Computed values

## model 2 of the a-SiO2/a-InGaZnO4 interface with a nearby O vacancy and added H, 0.5 Å into the amorphous InGaZnO4 from interface 1
HSE results
remark: one site in one model; the passivant doesn't stay bonded at the defect
net spin moment, q = +3: 0.00 μB
H–O bond length, the shortest bond of the H atom, in charge state +3: 0.966 Å
IAO atomic charge of H for the defect in charge state +3: 0.41 e